P in place of one Si atom 5.1 Å below the Si-terminated C49-TiSi2(021) surface, axes a < c < b; rev-vdW-DF2 (remark: this method missed its lab check on pure metals; the real surface would probably be partly covered by its own adatoms); reaction energy of P-for-Si substitution by PH3 gas, with 3/2 H2(g) and solid Si as by-products -0.44 eV
CCl2⁺ formation from gaseous CCl2I⁺ by neutral loss of I; ωB97M-V//ωB97X-D3(BJ) (remark: not checked against measurements); dissociation energy (T = 0 K) 2.89 eV
amorphous InGaZnO4 with a low mass density of 5.53 g cm⁻³, In atom (with a share of the trapped electrons; neighbours O at 2.07, 2.17, 2.25 and 2.40 Å; nearest metal In at 2.92 Å; 3.01 Å from the defect) at interstitial H (charge -1; as a hydroxyl; nearest metals In at 2.5 Å, In at 2.7 Å, Zn at 2.7 Å, In at 2.7 Å and In at 2.9 Å); HSE06 ΔSCF on r²SCAN geometries (remark: not checked against measurements; a learned potential made the glass; metals trap two of the electrons, and in HSE06 such forms are almost never as stable as charge +1; includes a lasting rearrangement of the glass; without the cell's charged background, about 0.2 eV higher per unit of positive charge); In 3d XPS binding energy shift vs. the mean over In atoms in the defect-free film -0.16 eV
•Si≡C_3 centre near the polar-face 4H-SiC/SiO2 interface, 0.8 Å into the 4H-SiC from interface 1, the Si face, (0001), of 4H-SiC against SiO2, total charge +1, reaction: Si-H → bare Si + H in a nearby bond; r²SCAN (remark: one path at one site in one model; an end point may not be fully relaxed; the same calculation in HSE06 missed its lab check); energy of the final state relative to the neutral passivated site alone and a hole at the valence edge of 4H-SiC 2.42 eV